Computed values

ZnBi2Se4, arsenic substituting for selenium (As_Se) (next to 3 Zn) in a sheet, 25% As by DFT-PBE (remark: doubtful) -> net spin magnetic moment per cell 0.184 μB, largest atomic spin magnetic moment 0.035 μB
ordered Zr0.5Ti0.5O2 (space group Pnc2, No. 30), neutral zirconium-site vacancy (V_Zr), 24-atom cell by DFT-PBE -> net spin magnetic moment per cell 4 μB, largest atomic spin magnetic moment 0.576 μB
La5YO9 (space group Cm, No. 8), phosphorus substituting for oxygen (P_O) (site 1 of 9), 1 in 18 by DFT-PBEsol -> net spin magnetic moment per cell 1 μB, largest atomic spin magnetic moment 0.426 μB
AlGaNP (space group R3m, No. 160), silicon substituting for phosphorus (Si_P), 1 in 7 by DFT-PBEsol (remark: doubtful) -> net spin magnetic moment per cell 0.248 μB, largest atomic spin magnetic moment 0.034 μB
2H-MoS2, neutral molybdenum-site vacancy (V_Mo), under +2% of biaxial strain in the (0001) plane, 24-atom cell by PBE+D3(BJ) (remark: doubtful: the moment doesn't fit the electron count, so bands are partly filled on this k-mesh) -> net spin magnetic moment per cell 1.81 μB, largest atomic spin magnetic moment 0.258 μB
HfGeZrTiO8 (space group C2), neutral Cu interstitial, 24-atom cell by AM05 -> net spin magnetic moment per cell 1 μB, largest atomic spin magnetic moment 0.472 μB
B3 AlSb, neutral aluminum-site vacancy (V_Al), 32-atom cell by vdW-DF (remark: doubtful) -> net spin magnetic moment per cell 0.315 μB, largest atomic spin magnetic moment 0.017 μB
ordered Si0.5Ge2.5N4 (space group Pm, No. 6), neutral germanium-site vacancy (V_Ge) (site 1 of 5), 28-atom cell by PBE+D3 -> net spin magnetic moment per cell 4 μB, largest atomic spin magnetic moment 0.888 μB